Task: estimate the PBE result for the (112̄0) CrCuS₂ surface (#160) (thickness t = 5.3 Å).
Answer: average nearest-neighbor distance ⟨dNN⟩ 2.263 Å, z_max − z_min of the slab's atomic positions 3.726 Å and min. internuclear distance 2.204 Å

Task: estimate the PBE+D3(BJ) result for a sheet of Sb2Te3 (R-3m) (1 layer).
Answer: me* 0.10 mₑ